Simulation summary

tetragonal KO$_3$Ti (P4mm) / DFT (r2SCAN) / density of states within about 0.2 eV of the Fermi level: 0.499 states/eV per atom
monoclinic zinc metasilicate (ZnSiO$_3$) (C2/m) / DFT (PBEsol) (remark: doubtful) / hole mass (harmonic mean over directions): 0.991 m_e
Co2MoVP4 (P-6m2), +3% uniaxial strain along [0001] / rSCAN / density of states within about 0.2 eV of the Fermi level: 0.406 states/eV per atom
tetragonal Na$_2$OSb$_2$Ti$_2$ (I4/mmm), ε$_{biax}$ = +1.2% in the (110) plane / DFT (PBE) / density of states within about 0.2 eV of the Fermi level: 0.520 states/eV per atom / spin polarisation near the Fermi level: -9.68 % / largest spin moment on one atom: 0.173 μB / energy relative to the unstrained cell: 1.056 meV/atom / mean in-plane stress, positive in tension: 0.857 GPa
tetragonal N$_5$Sc$_4$Y (I4/m), ε$_{biax}$ = -2% in the (110) plane / PET-MAD-S 1.6 (machine-learned potential) / lowest optical phonon at the zone centre (negative if imaginary): 200.7 cm⁻¹
monoclinic ordered Ge$_{0.25}$Si$_{0.75}$O$_2$ (C2/m) / DFT (LDA) / mean electron effective mass: 0.48 electron masses
rhombohedral dibismuth tritelluride (Bi$_2$Te$_3$) (R-3m), ε$_{biax}$ = +2% in the (0001) plane / PBE+D3(BJ) / strain normal to the (0001) plane: -2.178 %
monoclinic zirconium disulphide (ZrS$_2$) (P2$_1$/c), biaxially strained by +2.4% in the (001) plane, cell otherwise fixed / GFN1-xTB (tight binding) / hole mass (harmonic mean over directions): 0.858 m_e / energy relative to the unstrained cell: 12.82 meV/atom / mean in-plane stress, positive in tension: 3.874 GPa